First-principles data

Calculations on a vacancy on the O sublattice in periclase (MgO) (charge 0, atom: Mg with 5 O at 2.09 to 2.11 Å, 2.1 Å from the defect) with HSE06 ΔSCF on r2SCAN geometries (remark: such values missed their lab check, which had only other elements; the frozen core may make Mg's shifts 10 to 20% too large) yield a change in magnesium 2p binding energy from its perfect-crystal value of -0.35 eV. With r2SCAN ΔSCF, we obtain for a complex of Mg at the Zn position and interstitial O in InGaZnO4 (P2/m) (Ga and Zn ordered in rows, charge -2, atom: Mg with 6 O at 2.00 to 2.22 Å, part of the defect) (remark: such values missed their lab check, which had only other elements; the frozen core may make Mg's shifts 10 to 20% too large) a Mg 2p XPS chemical shift vs. Mg on the Zn site (q = 0) of -0.83 eV, an initial-state Mg 2p binding-energy shift with respect to the Mg_Zn defect with charge 0 of -0.82 eV and a final-state screening term in ΔEB(Mg 2p) relative to Mg_Zn(q = 0) of -0.01 eV. With PBEsol ΔSCF on r2SCAN geometries, we obtain for Mg on Si's site next to Mg on Si's site in α-quartz SiO2 (P3221) (charge -2, atom: Mg with 5 O at 1.85 to 2.26 Å, part of the defect) (remark: such values missed their lab check, which had only other elements; the frozen core may make Mg's shifts 10 to 20% too large) a Mg 2p XPS chemical shift vs. Mg on the Si site (q = -2) of 1.63 eV.